First-principles data

We ran PET-MAD-S 1.6 (machine-learned potential) on an Ag8Sn3(100) slab in C2/m (13.6 Å thick film) and found that its surface energy is 0.9 J/m².

We ran DFT-HSE06 on substitutional carbon on the nitrogen site in Zr4BN2 in Cmcm (1/12 substitution) and found that its substitution energy is 1.8 eV.

We ran PET-OMat-S (machine-learned potential) on Pd4NiIn5 in P4/mmm and found that its volume is 18 Å³ per atom.

We ran DFT-r2SCAN on a neutral S-on-Hg antisite (site 2 of 2) in Hg2SiS4 in I-4 (35-atom cell, from the pure elements) (remark: doubtful: it includes the strain energy of another functional's geometry) and found that its formation energy is 2.0 eV.

When a two-dimensional crystal of PdV2S2Se4 in C2/m (thickness 1 layer) is calculated with rVV10, the formation energy is -0.5 eV per atom.

When a Sc2RuBi(110) slab in P4/mmm (6.9 Å thick film) is calculated with r²SCAN+SOC, the surface energy is 1.2 J/m².

When a Ti2In2N(11-20) slab in R-3m (10.9 Å thick film) is calculated with AM05, the work function is 3.4 eV.

We ran DFT-r2SCAN on a L12-ordered CrPt3(111) slab (8.9 Å thick film) (remark: doubtful) and found that its work function is 5.2 eV.

When a neutral selenium-on-phosphorus antisite defect in Zn4P6N12Se in I-43m (46-atom supercell) is calculated with B3PW91, the calculated widest gap near the Fermi level is 2.886 eV, the calculated gap between filled and empty levels is 1.856 eV, the net spin moment of the cell is 1 μB and the largest spin moment on one atom is 0.143 μB.

We ran DFT-PBEsol on Ca2MnGaO5 in Cm and found that its density of states within about 0.4 eV of the Fermi level is 0.088 states/eV per atom, its spin polarisation near the Fermi level is 75.54 % and its largest spin moment on one atom is 3.304 μB.

When a NiCuTe(110) slab in F-43m (8.2 Å thick film) is calculated with DFT-PBEsol, the surface energy is 0.9 J/m².

We ran DFT-HSE06 on the (110) surface of TaNbWMo in P4mm (4.5 Å film) and found that its density of states within about 0.2 eV of the Fermi level is 0.907 states/eV per atom.

When substitutional phosphorus on the tellurium site in Cu2ZnSnSe3Te in Cm (1/4 substitution) is calculated with r²SCAN+rVV10, the density of states within about 0.4 eV of the Fermi level is 0.278 states/eV per atom.

When Hf4S7Se in Cm is calculated with rev-vdW-DF2, the calculated smallest direct gap is 1.084 eV.

We ran DFT-PBEsol on a neutral missing antimony atom (next to 2 Al and 2 Ga) in Ga2AlSb3 in Cm (36-atom cell, chemical potentials of the pure elements) (remark: doubtful) and found that its formation energy is 2.8 eV.

We ran DFT-r2SCAN on Cr3Mo3Ge2 in R32 (remark: doubtful) and found that its energy of mixing from Cr3Ge and Mo3Ge in the Pm-3n structure is 44.72 meV/atom.

When a LaPtAlSi2(100) slab in I4mm (10.9 Å thick film) is calculated with PET-OMAD-S (machine-learned potential), the surface energy is 1.0 J/m².

We ran r²SCAN+SOC on a Hf3Rh2PdAl3(10-10) slab in P-62m (18.5 Å thick film) and found that its work function is 4.1 eV.

We ran TM on LiNbO2 in P63/mmc and found that its calculated widest gap near the Fermi level is 1.722 eV and its calculated gap between filled and empty levels is 1.722 eV.

We ran r²SCAN+rVV10 on a neutral H vacancy (1-fold site) in Sr2PtH4 in I4/mmm (35-atom cell) and found that its net spin moment of the cell is 1 μB and its largest spin moment on one atom is 0.097 μB.

When SrCa2Zn2Ga2 in R-3m is calculated with DFT-PBEsol, the formation energy is -0.4 eV per atom.

We ran DFT-r2SCAN on a film, in (001) orientation, of La3Pt2Cu4 (t_film ≈ 8 Å, surface ∥ parent {10-11}_hex, Ni replacing the outermost Cu) and found that its work function is 2.9 eV.

When a CdCo2F6(10-10) slab in P-31m (13.4 Å thick film) is calculated with HSEsol, the net magnetic moment is 0.7 μB per atom.

When La4Bi3Te in I4/mmm is calculated with rVV10, the density of states within about 0.4 eV of the Fermi level is 0.381 states/eV per atom.

When the (100) surface of BaCu2GaS4 in I-42m (9.5 Å film) is calculated with DFT-r2SCAN (remark: doubtful: the cell's symmetry or starting geometry may have kept it from a lower structure), the work function is 5.4 eV.

When the (100) surface of Ba2GaAsP in Pmmn (4.3 Å film) is calculated with DFT-r2SCAN, the surface energy is 0.5 J/m².

When substitutional ruthenium on the cadmium site in rocksalt CdSe (x_Ru = 12.5%) is calculated with DFT-r2SCAN, the lattice constant a is 5.615 Å, the mean distance from the doped site to its 6 nearest neighbours is 2.616 Å and the change in volume per atom is -3.649 %.

When substitutional aluminum on the vanadium site in A15 V3Co (1/24 substitution) is calculated with PET-MAD-S 1.6 (machine-learned potential), the substitution energy is 0.2 eV.

When a ScAgTe2(001) slab in P-421m (9.1 Å thick film) is calculated with DFT-r2SCAN, the electron affinity is 4.1 eV.

When the (001) surface of CsTeSe3 in P21/c (6.5 Å film) is calculated with HISS, the calculated smallest direct gap is 1.254 eV.

When substitutional oxygen on the fluorine site (10-fold site) in beta1-K2ThF6 (x_O = 8.33%) is calculated with B1WC (remark: doubtful), the calculated widest gap near the Fermi level is 4.108 eV.

When substitutional platinum on the copper site in La2CoCuC in P4/mmm (1/6 substitution) is calculated with DFT-r2SCAN, the density of states within about 0.4 eV of the Fermi level is 0.542 states/eV per atom.